Computed values

crystal, symmetry, case, theory, result
SrAgAl6, "P4/mmm, No. 123", -, hybrid DFT (HSE06), DOS near EF (about ±0.2 eV) 0.250 states/eV per atom
TaRu3, "P6_3/mmc, No. 194", -, DFT-PBEsol, DOS near EF (about ±0.2 eV) 1.248 states/eV per atom
RhGeO4, "Cmmm, No. 65", -, TPSS, DOS near EF (about ±0.2 eV) 0.478 states/eV per atom
Ti4AgAl5, "P4/mmm, No. 123", -, AM05, DOS near EF (about ±0.2 eV) 0.752 states/eV per atom
NbPt2, "Immm, No. 71", -, hybrid DFT (HSE06), DOS near EF (about ±0.2 eV) 0.411 states/eV per atom; average vF 7.992 10⁵ m/s
YOsH6, "R-3m, No. 166", -, hybrid DFT (HSE06), DOS near EF (about ±0.2 eV) 0.016 states/eV per atom
BaCuIn5, "P4/mmm, No. 123", -, WC, DOS near EF (about ±0.2 eV) 0.490 states/eV per atom
Nb2PdSi2, "Immm, No. 71", uniaxial strain ε = +1.5% along [100], HSE12s, DOS near EF (about ±0.2 eV) 0.217 states/eV per atom; total energy per atom referenced to zero strain 2.591 meV per atom; σ_uniaxial (tensile > 0) 3.672 GPa
La2Pd2O3N, "Fmmm, No. 69", -, r2SCAN+rVV10, DOS near EF (about ±0.2 eV) 0.203 states/eV per atom
SrCu3O4, "Cmmm, No. 65", -, DFT-PBEsol, DOS near EF (about ±0.2 eV) 0.318 states/eV per atom; near-EF spin polarization 0.77 %; largest local spin magnetic moment μ_spin 0.171 μ_B
Lu2AuO2, "I4/mmm, No. 139", -, r2SCAN+rVV10, DOS near EF (about ±0.2 eV) 0.157 states/eV per atom
CdZnOS, P4/nmm, -, hybrid DFT (HSE06), DOS near EF (about ±0.2 eV) 0.087 states/eV per atom
HfZr3Pd2, P4mm, at 8 GPa, DFT (r2SCAN), DOS near EF (about ±0.2 eV) 0.597 states/eV per atom
Nb3W, Pm-3n, +3.38% shear strain between [001] and [110], SCAN, DOS near EF (about ±0.2 eV) 1.153 states/eV per atom
Mg4ZnAl, "I422, No. 97", -, BLYP+SOC, DOS near EF (about ±0.2 eV) 0.403 states/eV per atom
ordered IrGa0.75Al0.25, "P4/mmm, No. 123", -, DFT-PBEsol, DOS near EF (about ±0.2 eV) 0.355 states/eV per atom